{"compound": "amorphous SiO2 with 4.1 OH/nm²", "system": "reaction [C6H4N3]* + Ru(tmm)(CO)3 → [C6H4N3]Ru(tmm)(CO)2* + CO (Ru(tmm)(CO)3 = tricarbonyl(trimethylenemethane)ruthenium) at a full inhibitor layer of benzotriazole (bound by benzotriazole + OH* → C6H4N3* + H2O; 2.1 per nm²), less one molecule per cell,, 1.45 nm² cell", "method": "optB88-vdW//r2SCAN+rVV10", "remark": "not checked against measurements; one patch of a glass that a learned potential made; the reference layer relaxed to a lower form; the slab has a lower form", "reaction energy (from the separated reactants to the adsorbed products) [eV]": 0.41, "reaction energy (from the separated reactants to the separated products) [eV]": 0.65}
{"compound": "Al(CH3)_ads + H_ads → Al_ads + CH4_ads on the (10-11) surface of ruthenium", "method": "rev-vdW-DF2", "remark": "this method puts whole depositions too far uphill", "reaction energy (each species adsorbed separately) [eV]": 0.49}
{"compound": "the reaction Ir(C2H4)(acac)* → Ir(acac)* + C2H4* on Ir(211)", "system": "acac: acetylacetonate", "method": "optB88-vdW//rev-vdW-DF2", "remark": "this method puts whole depositions too far uphill", "reaction energy (each species adsorbed separately) [eV]": -0.34}
{"compound": "reaction MoH2(EtCp)2* + O* → MoH2(EtCp)* + cyclo[C(CH2CH3)(O)CHCHCHCH]* on Mo(110)", "method": "r2SCAN+rVV10//rev-vdW-DF2", "remark": "this method puts whole depositions too far uphill", "reaction energy (each species adsorbed separately) [eV]": 1.19}